Calculated properties

When Mg3ZnSe4 [I-42m] is calculated with r2SCAN+rVV10, the bulk modulus B$_0$ is 54 GPa.
When Co$_{32}$Si$_{15}$B [No. 6] is calculated with DFT (r2SCAN), the bulk modulus B$_0$ is 229 GPa.
We ran DFT (r2SCAN) on In$_3$Hf$_6$C$_4$ [No. 187] and found that its bulk modulus B$_0$ is 145 GPa.
We ran DFT (r2SCAN) on Be$_2$SiS$_2$Br$_4$ [No. 72] and found that its bulk modulus B$_0$ is 8 GPa.
When BiTh$_2$ [No. 139] is calculated with r2SCAN+rVV10, the bulk modulus B$_0$ is 81 GPa.
We ran DFT (r2SCAN) on Na$_3$C$_2$As [No. 166] and found that its bulk modulus B$_0$ is 43 GPa.
We ran DFT (r2SCAN) on V11S20 [C2/m] and found that its bulk modulus B$_0$ is 23 GPa.
When Ba2AgReO6 [Fm-3m] is calculated with DFT (r2SCAN), the bulk modulus B$_0$ is 104 GPa.
When In7GeCAs7S32 [P1] is calculated with r2SCAN+rVV10, the bulk modulus B$_0$ is 25 GPa.
We ran r2SCAN+U on MnSr$_2$SbO$_6$ [No. 87] and found that its bulk modulus B$_0$ is 150 GPa.
When Hf2GaSb3 [P-4m2] is calculated with DFT (r2SCAN), the bulk modulus B$_0$ is 101 GPa.
We ran r2SCAN+rVV10 on GaAlAs2 [Pca21] and found that its bulk modulus B$_0$ is 76 GPa.
We ran DFT (r2SCAN) on Ru2ZnAl2 [I4mm] and found that its bulk modulus B$_0$ is 185 GPa.
When MnP$_2$O$_7$ [No. 2] is calculated with r2SCAN+U, the bulk modulus B$_0$ is 82 GPa.
When SnAl$_2$S$_4$ [No. 56] is calculated with r2SCAN+rVV10, the bulk modulus B$_0$ is 28 GPa.
We ran DFT (r2SCAN) on Ti2In5 [P4/mbm] and found that its bulk modulus B$_0$ is 80 GPa.
We ran DFT (r2SCAN) on CaGa2SiAs4 [I-42m] and found that its bulk modulus B$_0$ is 59 GPa.
When Ti8MoC6Sb2 [Cm] is calculated with DFT (r2SCAN), the bulk modulus B$_0$ is 161 GPa.
When RuSmGe [No. 139] is calculated with DFT (r2SCAN), the bulk modulus B$_0$ is 86 GPa.
When InAu [No. 225] is calculated with DFT (r2SCAN), the bulk modulus B$_0$ is 75 GPa.
When MoFe7As16 [P2/m] is calculated with DFT (r2SCAN), the bulk modulus B$_0$ is 115 GPa.
We ran r2SCAN+rVV10 on CaAlC [R-3m] and found that its bulk modulus B$_0$ is 79 GPa.
When RuRe$_6$CN$_2$ [No. 187] is calculated with DFT (r2SCAN), the bulk modulus B$_0$ is 407 GPa.
We ran DFT (r2SCAN) on VTa$_3$N$_4$ [No. 187] and found that its bulk modulus B$_0$ is 348 GPa.
When CaZr₂ON₂ [No. 139] is calculated with DFT (r2SCAN), the bulk modulus B$_0$ is 195 GPa.
When Sr2Zr3N5 [P21/m] is calculated with DFT (PBEsol), the bulk modulus B$_0$ is 158 GPa.
We ran DFT (r2SCAN) on MgBeAl2Si2N6 [Pc] and found that its bulk modulus B$_0$ is 203 GPa.
We ran r2SCAN+rVV10 on Ir$_8$Sr$_3$NaKSi$_8$ [No. 107] and found that its bulk modulus B$_0$ is 76 GPa.
We ran DFT (r2SCAN) on Sn$_6$InBiTe$_8$ [No. 131] and found that its bulk modulus B$_0$ is 44 GPa.
We ran DFT (r2SCAN) on RuAs [No. 221] and found that its bulk modulus B$_0$ is 212 GPa.
We ran DFT (r2SCAN) on Y$_7$As$_3$Se$_6$ [No. 148] and found that its bulk modulus B$_0$ is 54 GPa.
We ran r2SCAN+rVV10 on Sn$_8$In$_3$Rh$_9$K$_3$ [No. 166] and found that its bulk modulus B$_0$ is 47 GPa.